At the r²SCAN+rVV10 with HSE06 band edges level, the MoTe2/phosphorene vdW heterojunction (remark: this method failed a lab check: barrier for holes) shows an E_v(phosphorene) - E_v(MoTe2) of -0.234 eV. At the r²SCAN+rVV10 level, the hexagonal WSe2(0001)/tetragonal LaOF(001) interface shows a separation work of 0.280 J/m2, a shortest distance across the interface of 3.00 Å and an interface dipole potential of -0.734 eV. According to r²SCAN+rVV10, the BiTeBr/antimonene vdW heterojunction (remark: unreliable, as it has next to no gap) has an interlayer binding energy of 10.4 meV Å⁻², a vertical distance between the layers of 3.59 Å and an interface dipole energy of 0.123 eV. According to r²SCAN+rVV10, the cubic Al(111)/cubic CaF2(111) interface (remark: this method failed a lab check: work of separation) has a separation work of 0.350 J/m2. According to HSE06+SOC, the InxGa1−xAs (x = 0.875)/In0.1875Al0.8125As0.5625Sb0.4375 heterojunction on a (001) In0.625Al0.375As substrate has an E_c(In0.1875Al0.8125As0.5625Sb0.4375) - E_c(In0.875Ga0.125As) of 1.12 eV, an E_v(In0.875Ga0.125As) - E_v(In0.1875Al0.8125As0.5625Sb0.4375) of 0.0753 eV, a theoretical bandgap of In0.875Ga0.125As of 0.362 eV and a theoretical bandgap of In0.1875Al0.8125As0.5625Sb0.4375 of 1.55 eV. At the r²SCAN+rVV10 with HSE06 band edges level, trigonal Ta2C(10-10)/cubic CdO(100) (remark: this method failed a lab check: a barrier's change between two metals on one substrate) shows an electron Schottky barrier of -1.28 eV and a hole Schottky barrier of 2.16 eV. At the DFT (r2SCAN) level, tetragonal Ca2TbMgMn3As3O3 in #129 (remark: 4f moments left out) shows a net spin moment of 0.0 μ_B/atom. At the r²SCAN+rVV10 level, P-6m2 MoP(10-11) on P-4m2 AlInAs2(100) [zincblende (110)] (remark: this method failed a lab check: work of separation) shows a separation work of 1.85 J/m2.